Computed values

Formula	System	Functional	Remark	¹¹⁵In quadrupolar coupling constant C_Q [MHz]
amorphous InGaZnO<sub>4</sub> with a low mass density of 5.53 g cm⁻³	In atom (bonded to 6 O; 2.85 Å from the defect) at an O vacancy holding two H (charge 0; as two H on metals; the missing O was bonded to 2 In, 1 Ga and 1 Zn; nearest metals Ga at 1.7 Å, Zn at 2.1 Å, In at 2.5 Å, In at 2.8 Å and Ga at 2.9 Å)	HSE06 on r²SCAN geometries	such values missed their lab check, which had only other elements; a learned potential made the glass	159